According to r2SCAN + T-matrix and Boltzmann transport, a Cu dopant on a C site (Cu$_\text{C}$) in 3C-CSi (charge +2, 1 unpaired electron, no free-carrier scattering, 1e20 defects/cm³) (remark: this method missed its lab check on dopants that give free carriers; the defect's scattering is probably a little low; leaves out scattering by the defect's spin or reorientation; may not be converged in the phonon mesh; rough, as its electronic state depends on the k-points) has a phonon thermal conductivity at 200 K of 173 W/m-K, a phonon thermal conductivity at 400 K of 122 W/m-K and a phonon thermal conductivity at 600 K of 94.9 W/m-K.